At the DFT (PBE) level, Cs2LiVS4 (space group Fddd) (+2.4% uniaxial strain along [010], other dimensions held) shows a calculated smallest valence-to-conduction band gap at the same k-point of 1.645 eV.
According to DFT (PBEsol), CoMnO3 (space group R-3) has a V/N of 9.1 Å³ per atom.
At the GFN1-xTB (tight binding) level, ZrTi₄N₅ (space group I4/m, no. 87) (uniaxial [100] strain of +2.4%) shows a V/N of 9.4 Å³ per atom.
At the DFT (PBEsol) level, GeSb₂O₆ (space group R3, no. 146) (lattice parameters set to SnSb₂O₆ values) shows an elastic constant C33 of 175.0 GPa, an elastic constant C44 of 27.56 GPa, a Poisson's ratio νH in the Hill approximation of 0.205, a polycrystalline P-wave velocity of 3.946 km s⁻¹, a polycrystalline transverse sound velocity of 2.405 km s⁻¹ and a Debye temperature derived from elastic moduli of 320.4 K.